Computed values

Task: estimate the scalar-relativistic CCSD(T) result for a neutral Sc atom interacting with a neutral Hg atom in vacuum (CM-frame energies, classical scattering off the repulsive wall of the lowest electronic state found) (remark: not checked against measurements).
Answer: σ_m at 100 eV 4.68 Å²

Task: estimate the scalar-relativistic Hartree-Fock result for an isolated pair of neutral Y and Pb atoms (lowest electronic state found, classical scattering by the repulsive part of the potential, by centre-of-mass energy) (remark: not checked against measurements).
Answer: σ_m at 100 eV 5.91 Å², σ_m at 300 eV 3.67 Å², σ_m at 1000 eV 2.07 Å² and σ_m at 3000 eV 1.13 Å²

Task: estimate the scalar-relativistic PBE0 result for a neutral Ca atom interacting with a neutral Kr atom in vacuum (CM-frame energies, classical scattering off the repulsive wall of the lowest electronic state found) (remark: not checked against measurements).
Answer: σ_m at 100 eV 4.48 Å², σ_m at 300 eV 2.54 Å², σ_m at 1000 eV 1.21 Å² and σ_m at 3000 eV 0.587 Å²

Q: What does scalar-relativistic MP2 give for an isolated pair of neutral Nb and Bi atoms (lowest electronic state found, classical scattering by the repulsive part of the potential, by centre-of-mass energy) (remark: not checked against measurements; less sure, as one determinant describes the pair poorly)?
A: The σ_m at 100 eV is 5.88 Å², the σ_m at 300 eV is 3.72 Å², the σ_m at 1000 eV is 2.11 Å² and the σ_m at 3000 eV is 1.17 Å².

Task: estimate the scalar-relativistic MP2 result for a neutral P atom interacting with a neutral Zn atom in vacuum (CM-frame energies, classical scattering off the repulsive wall of the lowest electronic state found) (remark: not checked against measurements).
Answer: σ_m at 100 eV 3.02 Å², σ_m at 300 eV 1.79 Å², σ_m at 1000 eV 0.932 Å² and σ_m at 3000 eV 0.436 Å²

Task: estimate the scalar-relativistic MP2 result for an isolated pair of neutral Te and Xe atoms (lowest electronic state found, classical scattering by the repulsive part of the potential, by centre-of-mass energy) (remark: not checked against measurements).
Answer: σ_m at 100 eV 6.31 Å² and σ_m at 300 eV 3.93 Å²

Q: What does scalar-relativistic PBE0 give for an isolated pair of neutral Mg and Pb atoms (lowest electronic state found, classical scattering by the repulsive part of the potential, by centre-of-mass energy) (remark: not checked against measurements)?
A: The σ_m at 100 eV is 4.13 Å², the σ_m at 300 eV is 2.51 Å², the σ_m at 1000 eV is 1.28 Å² and the σ_m at 3000 eV is 0.636 Å².

Task: estimate the scalar-relativistic ωB97M-V result for a neutral Ar atom interacting with a neutral Ge atom in vacuum (CM-frame energies, classical scattering off the repulsive wall of the lowest electronic state found) (remark: not checked against measurements).
Answer: σ_m at 100 eV 3.75 Å², σ_m at 300 eV 2.13 Å², σ_m at 1000 eV 1.06 Å² and σ_m at 3000 eV 0.514 Å²

Q: What does scalar-relativistic MP2 give for a neutral C atom interacting with a neutral Kr atom in vacuum (CM-frame energies, classical scattering off the repulsive wall of the lowest electronic state found) (remark: not checked against measurements)?
A: The σ_m at 100 eV is 2.58 Å², the σ_m at 300 eV is 1.43 Å², the σ_m at 1000 eV is 0.632 Å² and the σ_m at 3000 eV is 0.267 Å².

Q: What does scalar-relativistic CCSD(T) give for an isolated pair of neutral As and W atoms (lowest electronic state found, classical scattering by the repulsive part of the potential, by centre-of-mass energy) (remark: not checked against measurements; less sure, as one determinant describes the pair poorly)?
A: The σ_m at 100 eV is 4.70 Å².

Q: What does scalar-relativistic ωB97M-V give for a neutral Cd atom interacting with a neutral Ta atom in vacuum (CM-frame energies, classical scattering off the repulsive wall of the lowest electronic state found) (remark: not checked against measurements)?
A: The σ_m at 100 eV is 5.31 Å², the σ_m at 300 eV is 3.43 Å², the σ_m at 1000 eV is 2.00 Å² and the σ_m at 3000 eV is 1.13 Å².

Task: estimate the scalar-relativistic ωB97M-V result for a neutral Ga atom interacting with a neutral Rh atom in vacuum (CM-frame energies, classical scattering off the repulsive wall of the lowest electronic state found) (remark: not checked against measurements).
Answer: σ_m at 100 eV 4.26 Å², σ_m at 300 eV 2.71 Å², σ_m at 1000 eV 1.47 Å² and σ_m at 3000 eV 0.798 Å²

Q: What does scalar-relativistic ωB97M-V give for a neutral S atom interacting with a neutral Tc atom in vacuum (CM-frame energies, classical scattering off the repulsive wall of the lowest electronic state found) (remark: not checked against measurements)?
A: The σ_m at 100 eV is 3.72 Å², the σ_m at 300 eV is 2.34 Å², the σ_m at 1000 eV is 1.19 Å² and the σ_m at 3000 eV is 0.575 Å².

Task: estimate the scalar-relativistic MP2 result for an isolated pair of neutral N and V atoms (lowest electronic state found, classical scattering by the repulsive part of the potential, by centre-of-mass energy) (remark: not checked against measurements).
Answer: σ_m at 100 eV 1.89 Å², σ_m at 300 eV 1.14 Å², σ_m at 1000 eV 0.530 Å² and σ_m at 3000 eV 0.215 Å²

Task: estimate the scalar-relativistic LDA result for a neutral Kr atom interacting with a neutral Cs atom in vacuum (CM-frame energies, classical scattering off the repulsive wall of the lowest electronic state found) (remark: not checked against measurements).
Answer: σ_m at 100 eV 6.00 Å², σ_m at 300 eV 3.53 Å², σ_m at 1000 eV 1.86 Å² and σ_m at 3000 eV 0.975 Å²

Task: estimate the scalar-relativistic MP2 result for a neutral Na atom interacting with a neutral Bi atom in vacuum (CM-frame energies, classical scattering off the repulsive wall of the lowest electronic state found) (remark: not checked against measurements).
Answer: σ_m at 100 eV 4.00 Å²